DFT results

Mo(110) surface carrying 21.5 adsorbed fluorine atoms per nm², with no termination before adsorption, removal of one surface atom as MoF5(g), 0.84 nm² cell; RPBE//r2SCAN+rVV10 (remark: not checked against measurements; a rebuilt layer, which a real surface needn't reach; an upper bound); lowest removal energy found among the sites, with any ligands supplied by the surface -0.08 eV
gaseous CBr3, name: tribromomethyl radical; CCSD(T)//ωB97X-D3(BJ) (remark: not checked against measurements); vertical ionization energy 8.10 eV; VEA 1.07 eV; EA (adiabatic) 2.38 eV; E(neutral) − E(anion) at the anion's equilibrium geometry 3.29 eV
gaseous ZnFBr, name: bromofluorozinc; B2GP-PLYP-D3(BJ)//ωB97X-D3(BJ); vertical ionization energy 11.26 eV
bare Ir(111), F atom (bonded to Si; one of 2 alike) of intact adsorbed SiF2, coverage 0.98 per nm²; r2SCAN ΔSCF on r2SCAN+rVV10 geometries (remark: its lab check passed, but had no case like this); F 1s core-level binding energy relative to EF (calibrated against one experimental peak) 685.00 eV
solid Hf(C16H34N2O2)(OiPr)2 (C16H34N2O2 has SMILES CN(CCN(C)CC([O-])C(C)(C)C)CC([O-])C(C)(C)C), molecular crystal, space group P-1, 2 formula units per primitive cell, hypothetical packing copied from the Ti analogue; rev-vdW-DF2; D_calc 1.476 g/cm3
amorphous 1:2:1 indium-gallium-zinc oxide, O atom (bonded to 1 In and 2 Ga; 3.45 Å from the defect) at an O vacancy holding two H (charge 0; as two H on metals; the missing O was bonded to 1 Ga and 3 Zn; nearest metals Zn at 1.7 Å, Zn at 1.9 Å, Zn at 1.9 Å, Ga at 2.4 Å and In at 3.5 Å); r²SCAN (remark: such values missed their lab check; a learned potential made the glass; includes a lasting rearrangement of the glass); oxygen-17 quadrupolar coupling C_Q 6.45 MHz; asymmetry ηQ of the quadrupole coupling tensor 0.06
isolated Ru adatom on two pseudomorphic Ag layers grown on Ru(0001); r2SCAN+rVV10 (remark: not checked against measurements; the adatom is metastable, as it's lower once it enters or rearranges the surface; the added element's arrangement is assumed); minimum activation energy for surface diffusion by hopping 0.038 eV; barrier for replacement of a surface-layer atom by the adatom (exchange process) 0.626 eV
dimerized Si(100)-(2×1) slab with one Si–NH2 and one Si–H bond per dimer (all Si–NH2 on the same side of the row), band of the Si-N stretch of NH2 bonded to Hf and Si (one mode per cell) at the reacting site after the step N-H* + HfCl4 → N-HfCl3* + HCl, 1.2 nm² cell; rev-vdW-DF2 (remark: not checked against measurements; the product may have lower forms); IR intensity per cell with the field normal to the surface 9.1 km/mol